{"formula": "orthorhombic Hf₂ON₂", "sg": "No. 73", "xc": "DFT-r2SCAN", "enthalpy of formation [eV per atom]": -2.46}
{"formula": "AlVO4", "sg": "Cmcm", "xc": "r2SCAN+rVV10", "enthalpy of formation [eV per atom]": -2.88}
{"formula": "cubic Rh₂HfSn", "sg": "No. 225", "xc": "DFT-r2SCAN", "enthalpy of formation [eV per atom]": -0.80}
{"formula": "Sr3Sn4S7", "sg": "Cm", "xc": "r2SCAN+rVV10", "enthalpy of formation [eV per atom]": -1.32}
{"formula": "NaBa3SbO6", "sg": "R-3c", "xc": "DFT (LDA)", "enthalpy of formation [eV per atom]": -2.61}
{"formula": "orthorhombic SrAu", "sg": "No. 63", "xc": "DFT-PBE", "enthalpy of formation [eV per atom]": -0.78}
{"formula": "NaMnO2", "sg": "Pmmn", "xc": "r2SCAN+U", "enthalpy of formation [eV per atom]": -2.05}
{"formula": "trigonal CdSb₂O₆", "sg": "No. 162", "xc": "optB86b-vdW", "enthalpy of formation [eV per atom]": -1.46}